Calculated properties

FrIn3Br8 (P-3m1) was studied in r2SCAN+rVV10, where its effective mass of electrons equals 0.43 m_e.
Within r2SCAN+rVV10, Tl3Bi2InS6 (C2/m) is found to have an effective mass of electrons of 0.24 m_e.